Compound  Symmetry  Theory  Incompressibility [GPa]
CuAuSe2S2  #11  DFT (r2SCAN)  43